gas-phase VOF2 fragmenting into VF2 and atomic oxygen by CCSD(T)//ωB97X-D3(BJ) (remark: not checked against measurements; some of this molecule's thresholds have a large triples correction) -> bond dissociation energy (BDE) at 0 K 6.11 eV
gas-phase CF3Cl fragmenting into CF2Cl and atomic fluorine by ωB97M-V//ωB97X-D3(BJ) (remark: not checked against measurements) -> bond dissociation energy (BDE) at 0 K 5.29 eV